Calculated properties

WMoS3Se [P3m1]
functional: HSE06@PBE
calculated width of the largest electronic gap close to EF: 1.265 eV
calculated gap between the highest occupied and lowest unoccupied levels: 1.265 eV

Fe4Ni [C2/m]
functional: PET-OMat-S (machine-learned potential)
cell volume per atom: 11.5 Å³/atom

(0 0 1)-oriented α-Sr2VO4 surface, 18.8 Å thick film
functional: r²SCAN
mean nearest-neighbour (NN) spacing: 2.107 angstrom
vertical distance between the film's topmost and bottommost nuclei: 16.66 angstrom
shortest interatomic distance: 1.897 angstrom

WSeTe [P63mc], As substituting for Se, 1 in 8
functional: rVV10
a: 3.487 angstrom
cell length c: 13.51 angstrom
average of the 3 shortest interatomic distances from the doping site: 2.563 angstrom
volumetric strain based on volume per atom: -0.485 %

monoclinic InSe [C2/m], sheet, 3 layers
functional: HSE06@PBE
calculated smallest valence-to-conduction band gap at the same k-point: 2.009 eV
measured: bulk InSe (layered): smallest direct gap 1.42 eV (optical)

Sn3Se2S4 [P-1], freestanding sheet, number of layers: 1
functional: HSE06@PBE
EA: 4.99 eV

(1 1 0)-oriented Al2MnCu surface [P4/mmm], 5.9 Å thick film
functional: LDA
remark: doubtful: it includes the strain energy of another functional's geometry
γ_surf: 1.82 J m⁻²

MgCd2Hg3O6 [Cm]
functional: GGA-PBEsol
crystallographic density Dx: 8.171 g/cm^3
mean nearest-neighbour (NN) spacing: 2.127 angstrom
a: 12.94 angstrom
lattice parameter b: 3.553 angstrom
cell length c: 8.572 angstrom
angle between the a and c axes of the conventional cell: 102.4 deg

GaAl2As3 [C2/m], neutral As antisite on the Ga site, 30-atom host supercell
functional: GGA-PBEsol
DOS within ~0.4 eV of EF: 0.415 states/eV per atom

ZrTiTe4 [P2/m]
functional: MACE-MPA-0 (machine-learned potential)
remark: doubtful: it includes the strain energy of another functional's geometry
formation enthalpy: -0.78 eV/atom

Cr2Al, thin (110)-oriented layer, thickness of about 8 Å, with substitution of the outermost Al by Si
functional: GGA-PBEsol
DOS within ~0.2 eV of EF: 0.853 states/eV per atom

(10-11)-oriented Au4Cu surface [R-3m], 7.6 Å thick film
functional: SevenNet-l3i5 (machine-learned potential)
γ_surf: 0.91 J m⁻²
measured: Cu0.2Au0.8 (alloy): mean surface energy 1.14 J/m² (1123 K)

NaLiNb2O6 [R3], neutral missing Li atom, 40-atom host supercell
functional: GGA-PBE
calculated width of the largest electronic gap close to EF: 3.039 eV
calculated gap between the highest occupied and lowest unoccupied levels: 0.000 eV

CuPt-ordered In0.5Ga0.5As [R3m]
functional: r²SCAN
a: 4.163 angstrom
cell length c: 20.48 angstrom

HfGa [P-6m2], (11-20) surface, 6.2 Å film
functional: GGA-PBE
mean nearest-neighbour (NN) spacing: 2.813 angstrom
vertical distance between the film's topmost and bottommost nuclei: 4.431 angstrom
shortest interatomic distance: 2.781 angstrom

Fe2Co [R32], neutral missing Co atom, 24-site supercell, μ_Fe at the Fe-rich limit
functional: MACE-MPA-0 (machine-learned potential)
defect formation enthalpy ΔHf: 1.94 eV

purple gold (Al2Au), (1 1 1) slab, 13.9 Å thick film
functional: LDA
work function φ: 4.48 eV

Mg3ZnSeS3 [Cm]
functional: r²SCAN
average bond length from Se to its 4 closest atoms: 2.513 angstrom
average bond length from S to its 4 closest atoms: 2.431 angstrom

ZrMoSe2Te2 [Pm], sheet, 1 layer
functional: r2SCAN+rVV10
formation enthalpy: -0.65 eV/atom

Sn4TeS3Se4 [P3m1]
functional: revPBE+D3(BJ)
remark: doubtful: it relaxed to a cell whose proportions differ from the given one's by over 8%
effective mass of electrons: 0.32 m0

Ti2Mo2C3 [R3m], neutral Mo antisite on the Ti site (site 2 of 2), supercell size: 28 atoms, reference: pure elements
functional: SevenNet-l3i5 (machine-learned potential)
defect formation enthalpy ΔHf: 1.07 eV

CoNiCu [C2/m]
functional: PET-OMat-S (machine-learned potential)
cell volume per atom: 11.1 Å³/atom

AlB2N3 [Cm], neutral missing N atom (next to 1 B), 30-atom host supercell
functional: GGA-PBE
maximum displacement of a host atom from its unrelaxed position: 0.231 angstrom

CuAu-type CuInS2, substitutional Ni impurity at the Cu site, site fraction 1/8
functional: PET-OMat-S (machine-learned potential)
ΔE_sub: 0.64 eV

SnC [P6_3mc], substitutional B impurity at the C site (site 2 of 3), site fraction 1/24
functional: r2SCAN+D3(BJ)
remark: doubtful: it includes the strain energy of another functional's geometry
ΔE_sub: 0.42 eV

TiWGe2Si2 [F222]
functional: PET-OMat-S (machine-learned potential)
incompressibility: 168 GPa

(11-20)-oriented ordered Cd0.4Zn0.6S surface [R3m], 3.9 Å thick film
functional: PBEsol+D3(BJ)
γ_surf: 0.65 J m⁻²

LiAuSn2 [P-3m1], substitutional Cd impurity at the Li site, site fraction 1/9
functional: LDA
DOS within ~0.4 eV of EF: 0.343 states/eV per atom

Pb4SnSe3Te2 [R3m], (11-20) surface, 4.5 Å film
functional: r2SCAN+rVV10
remark: doubtful: it includes the strain energy of another functional's geometry
γ_surf: 0.32 J m⁻²

In2GaB3N3P3 [P31m], neutral Ga antisite on the In site, 36-atom host supercell
functional: HSE06+D3(BJ)-ATM
calculated width of the largest electronic gap close to EF: 0.865 eV
calculated gap between the highest occupied and lowest unoccupied levels: 0.865 eV

β-GaSe [P63/mmc], sheet, 1 layer
functional: PBE+D3(BJ)
formation enthalpy: -0.51 eV/atom

Ge5STe4 [Cm], (010) surface, 8.1 Å film
functional: GGA-PBEsol
remark: doubtful: it includes the strain energy of another functional's geometry
γ_surf: 0.32 J m⁻²